NaO$_3$ (No. 44) was studied in derived from displacements and Berry phases for the dielectric response (r²SCAN), where its mean frequency of the polar vibrations equals 218 cm⁻¹.
Within derived from displacements and Berry phases for the dielectric response (r²SCAN+U), Cr$_3$MoO$_6$ (No. 146) is found to have a mean frequency of the polar vibrations of 503 cm⁻¹.
Within derived from displacements and Berry phases for the dielectric response (r²SCAN), GSO (Gd$_2$SiO$_5$) is found to have a mean frequency of the polar vibrations of 176 cm⁻¹.
Within derived from displacements and Berry phases for the dielectric response (r²SCAN+U), Li$_4$Fe$_2$Si$_3$O$_{10}$ (No. 15) is found to have a mean frequency of the polar vibrations of 171 cm⁻¹.
Sr3VO6 (Cmc21) was studied in derived from displacements and Berry phases for the dielectric response (r²SCAN), where its mean frequency of the polar vibrations equals 151 cm⁻¹.
Within derived from displacements and Berry phases for the dielectric response (r²SCAN+U), NbVO4 (P21/c) is found to have a mean frequency of the polar vibrations of 162 cm⁻¹.